Computed values

Task: estimate the HSE06 hybrid DFT result for C on Al's site next to interstitial O in alpha-Al2O3 (R-3c) (charge 0, spin 1/2, about C1 symmetry, nucleus: O with 1 C at 1.32 Å and 2 Al at 1.93 to 1.98 Å, 3.45 Å from the atom with the most spin) (remark: this charge is never the stable one; the sign means little, as η is near 1).
Answer: electric quadrupole interaction constant eQV_zz/h of O-17 8.10 MHz and electric field gradient asymmetry parameter 0.96

Q: What does r²SCAN on HSE06 geometries give for an Al atom occupying a Ti lattice site in rutile O₂Ti (charge +1, spin 1, about Cs symmetry, nucleus: O with 1 Al at 1.95 Å and 2 Ti at 2.15 Å, with the most spin, mean of 2 alike)?
A: The electric quadrupole interaction constant eQV_zz/h of O-17 is -12.6 MHz and the local spin population from Voronoi analysis is 0.796 electrons.

Task: estimate the HSE06 hybrid DFT result for B on Si's site next to interstitial F in α-quartz SiO2 (P3221) (charge -1, spin 1/2, about C1 symmetry, nucleus: O with 2 Si at 1.66 to 1.84 Å, part of the defect and with the most spin) (remark: the sign means little, as η is near 1).
Answer: electric quadrupole interaction constant eQV_zz/h of O-17 -7.89 MHz and electric field gradient asymmetry parameter 0.98

Task: estimate the r²SCAN on HSE06 geometries result for Sn on Ga's site next to interstitial F in InGaZnO4 (P2/m) (Ga and Zn ordered in rows, charge +1, spin 1/2, about Cs symmetry, nucleus: O with 2 Ga at 1.81 to 2.01 Å, with the most spin).
Answer: electric quadrupole interaction constant eQV_zz/h of O-17 -7.04 MHz and local spin population from Voronoi analysis 0.503 electrons

Q: What does r²SCAN on HSE06 geometries give for a Sn atom occupying a Hf lattice site in m-HfO₂ (charge -1, spin 1/2, about C1 symmetry, nucleus: O with 3 Hf at 2.12 to 2.19 Å and 1 Sn at 2.31 Å, 2.31 Å from the atom with the most spin) (remark: this charge is never the stable one)?
A: The electric quadrupole interaction constant eQV_zz/h of O-17 is -0.85 MHz and the local spin population from Voronoi analysis is 0.091 electrons.

Task: estimate the r²SCAN on HSE06 geometries result for Ag on Zn's site in wurtzite ZnO (P63mc) (charge 0, spin 1/2, about C3v symmetry, nucleus: O with 4 Zn at 1.97 Å, 4.96 Å from the atom with the most spin, mean of 3 alike).
Answer: electric quadrupole interaction constant eQV_zz/h of O-17 -0.19 MHz and local spin population from Voronoi analysis 0.014 electrons

Task: estimate the r²SCAN on HSE06 geometries result for N on O's site next to interstitial H in bixbyite In2O3 (Ia-3) (charge +1, spin 1/2, about C1 symmetry, nucleus: O with 4 In at 2.12 to 2.23 Å, 2.89 Å from the atom with the most spin) (remark: this charge is never the stable one; the sign means little, as η is near 1).
Answer: electric quadrupole interaction constant eQV_zz/h of O-17 -2.03 MHz

Task: estimate the r²SCAN on HSE06 geometries result for a vacancy of Si in Si2N2O (Cmc21) (charge -1, spin 1/2, about C1 symmetry, nucleus: O with 2 Si at 1.62 to 1.63 Å, 2.64 Å from the atom with the most spin) (remark: this charge is never the stable one).
Answer: electric quadrupole interaction constant eQV_zz/h of O-17 -4.94 MHz and local spin population from Voronoi analysis 0.039 electrons